First-principles data

Hf incorporated on the Al sublattice next to Mg incorporated on the Al sublattice (Hf_Al–Mg_Al) in wurtzite AlN in No. 186 (charge -1, spin 1/2, about Cs symmetry, nucleus: Al with 4 N at 1.87 to 1.91 Å, 3.25 Å from the atom with the most spin) was studied in HSE06 (remark: the isotropic part lacks core polarization), where its isotropic hyperfine parameter a for ²⁷Al equals 39.0 MHz and its b(²⁷Al) = (A∥ − A_iso)/2 equals 1.76 MHz. Within DD-PBE0 on HSE06 geometries, Ni in an interstitial position (Ni_i) in α-Al2O3 (charge +1, spin 1/2, about Ci symmetry, nucleus: Al with 6 O at 1.84 to 2.01 Å and 1 Ni at 2.18 Å, 2.18 Å from the atom with the most spin, mean of 2 alike) (remark: the isotropic part lacks core polarization) is found to have an isotropic hyperfine parameter a for ²⁷Al of -15.8 MHz and a b(²⁷Al) = (A∥ − A_iso)/2 of 0.91 MHz.